Computed values

potassium thallium tin bromide (K2TlSnBr6) in P21/c / r2SCAN+rVV10 / total magnetic moment per atom 0.00 Bohr magnetons per atom
titanium vanadium oxide (TiVO4) in P2/c / r2SCAN+U / principal component of the electric field gradient at the titanium site 3.45 ×10²¹ V/m² / (Vxx − Vyy)/Vzz at the Ti site 0.58 / magnitude of e²qQ/h at the Ti site 20.6 MHz / highest ν_NQR(Ti) 4.26 MHz / principal component of the electric field gradient at the vanadium site 7.56 ×10²¹ V/m² / (Vxx − Vyy)/Vzz at the V site 0.04
Hf4GeSiC2 in P-6m2 / r2SCAN / Im ε_inter at ħω = 0.5 eV 41 / Im ε_inter at ħω = 0.75 eV 26 / Im ε_inter at ħω = 1 eV 18 / Im ε_inter at ħω = 1.25 eV 17 / Im ε_inter at ħω = 1.5 eV 16 / Im ε_inter at ħω = 2 eV 19
VSe4Br in C2/c / r2SCAN+rVV10 / hole effective mass along the a axis 0.65 m_e / hole effective mass perpendicular to the ab plane 2.1 m_e / mh* (∥ b) 2.7 m_e
Pt-Zn-Sn compound Pt9Zn2Sn in P4/mmm / r2SCAN / 5p orbital population per Sn atom (occupied states) 2.5 / occupied Sn 5p band center relative to the Fermi level -5.22 eV
C14H12CuN4O4 in P21/c / r2SCAN+rVV10 / magnetic moment on the copper atom 0.65 μ_B
Pu2I2Cl3 in C2/m / r2SCAN+rVV10 / mh* (∥ b) 8.4 m_e / hole effective mass at 9° from the normal to the bc plane 27 m_e
Ti-Ta-Al compound Ti5TaAl2 in Pbam / r2SCAN / second-order elastic constant C11 234 GPa / second-order elastic constant C12 18.0 GPa / second-order elastic constant C13 102 GPa / second-order elastic constant C22 240 GPa / second-order elastic constant C23 106 GPa / second-order elastic constant C33 169 GPa
Fe2VTe4 in C2/m / r2SCAN / principal component of the electric field gradient at the iron site -4.70 ×10²¹ V/m² / (Vxx − Vyy)/Vzz at the Fe site 0.84 / principal component of the electric field gradient at the vanadium site 1.45 ×10²¹ V/m² / (Vxx − Vyy)/Vzz at the V site 0.74 / magnitude of e²qQ/h at the V site 1.82 MHz / highest ν_NQR(V) 0.367 MHz
vanadium manganese silicide (VMn2Si6) in C222 / r2SCAN / D_calc 5.17 g/cm3
zirconium aluminum germanide (ZrAl2Ge2) in Cmcm / r2SCAN / Zr 4d contribution to N(EF) in states per eV per Zr atom 0.74 / Al 3p contribution to N(EF) in states per eV per Al atom 0.29 / Ge 4s contribution to N(EF) in states per eV per Ge atom 0.025 / Ge 4p contribution to N(EF) in states per eV per Ge atom 0.25
Ta5Fe4P4 in I4/m / r2SCAN / size of the spin moment per iron atom with spin-orbit interaction included 2.18 μ_B
scheelite-type CaMoO4 in I41/a / r2SCAN shifted to the HSE06 gap / refractive index in the long-wavelength limit 2.06 / electronic contribution to the dielectric constant 4.23 / 589 nm refractive index 2.11 / birefringence in the long-wavelength limit 0.061 / double refraction for 589 nm light 0.066 / Abbe's number 29; vs measured: refractive index = 1.97 (powellite, at 589 nm, single listed index), size of the birefringence = 0.011 (powellite, at 589 nm)
Fe-Rh-In compound Fe4Rh5In in P4/mmm / r2SCAN / total magnetic moment per atom 0.00 Bohr magnetons per atom
Pt-Cd-Ga compound Pt3Cd2Ga in R-3m / r2SCAN / average Bader volume per Pt atom 19.6 Å³ / average Bader volume per Cd atom 16.2 Å³ / average Bader volume per Ga atom 11.5 Å³
Nb-Ni-Zn compound NbNi6Zn in P4/mmm / r2SCAN / second-order elastic constant C11 296 GPa / second-order elastic constant C12 164 GPa / second-order elastic constant C13 178 GPa / second-order elastic constant C33 276 GPa / second-order elastic constant C44 137 GPa / second-order elastic constant C66 122 GPa